A substitutional Ir impurity at the Zr site in monoclinic ZrO2 (net charge -1 e) was studied in DFT (r2SCAN) (remark: such values missed their lab check), where its oxygen 1s initial-state core-level shift (CLS) in binding energy with respect to the pristine crystal, for the one atom with the lower value among 2 inequivalent types 2.0 Å from the center of the defect equals 0.18 eV, its O 1s BE(defective) − BE(pristine), initial state only, single atom, higher-valued of 2 kinds of site at 2.0 Å from the defect centre equals 0.34 eV, its oxygen 1s initial-state core-level shift (CLS) in binding energy with respect to the pristine crystal, for the one atom with the lower value among 2 inequivalent types 2.1 Å from the center of the defect equals -0.06 eV, its O 1s BE(defective) − BE(pristine), initial state only, single atom, higher-valued of 2 kinds of site at 2.1 Å from the defect centre equals 0.19 eV, its oxygen 1s initial-state core-level shift (CLS) in binding energy with respect to the pristine crystal, for the one atom with the lower value among 2 inequivalent types 2.2 Å from the center of the defect equals -0.21 eV and its O 1s BE(defective) − BE(pristine), initial state only, single atom, higher-valued of 2 kinds of site at 2.2 Å from the defect centre equals -0.11 eV.